Calculated properties

compound, symmetry, system, theory, mean-field Néel temperature by the fit to orders [K]
Mg4MnO5, C2/m, transition: Néel, "r²SCAN+U fit to orders, mean field", 95
perovskite potassium trifluoronickelate, -, transition: Néel, "r²SCAN+U fit to orders, mean field", 270